Crystal, Symmetry, Theory, Result
SrZrO₃, R3m, a fit to the RPA's screening (on r²SCAN's bands), screening wavenumber 1.41 Å⁻¹
YOsB4, Pbam, r²SCAN+rVV10, mean atomic volume 10.2 Å³ per atom